[optB88-vdW] AlBNSb (space group P-6m2): calculated smallest direct gap = 0.209 eV
[DFT-PBEsol] Mg2CrMoO8 (space group Amm2), -2.25% uniaxial strain along [100], other dimensions held: energy relative to the unstrained cell = 2.187 meV/atom, uniaxial stress, positive in tension = -2.172 GPa
[r²SCAN+D4] EuTe (space group Fm-3m), uniaxially strained by +2% along [111]: magnetic moment = 3.50 μB per atom
[DFT (LDA)] Sr₂ZrRuO₆ (space group I4/m) (remark: doubtful: the average over energy may be far from the value at the Fermi level itself, and can even change the other way): density of states within about 0.2 eV of the Fermi level = 0.323 states/eV per atom
[DFT (LDA)] BaSrZr₂O₆ (space group P4/mmm): calculated smallest direct gap = 3.454 eV
[DFT-PBEsol] HfTiN2 (space group P-6m2): formation energy = -1.79 eV per atom
[DFT-PBE] Zn3InAlO6 (space group R3m), at 3 GPa: calculated smallest direct gap = 0.195 eV
[rVV10] PbGeO₂ (space group P4/nmm): electron effective mass = 0.33 electron masses